Simulation summary

Crystal & System & Method & Remark & Isotropic ⁶⁷Zn hyperfine coupling [MHz] & Principal ⁶⁷Zn hyperfine value (smallest in size) [MHz] & Principal ⁶⁷Zn hyperfine value (middle in size) [MHz] & Principal ⁶⁷Zn hyperfine value (largest in size) [MHz] \\
\hline
amorphous InGaZnO4 of low density (5.53 g/cm³) & Zn atom (neighbours O at 1.94, 2.15 and 2.26 Å; H at 1.62 Å; nearest metal Zn at 2.80 Å; 1.34 Å from the defect) at an O vacancy holding one H (charge 0; as H on metal; the missing O was bonded to 1 In and 2 Zn; nearest metals Zn at 1.3 Å, Zn at 2.1 Å, In at 2.1 Å, Ga at 3.1 Å and Zn at 3.7 Å) & DFT (r2SCAN) & not checked against measurements; a learned potential made the glass; it may ionize in a larger cell; the isotropic part lacks core polarization; this form is never the stable one in HSE06 & 69.8 & 61.9 & 66.1 & 81.2 \\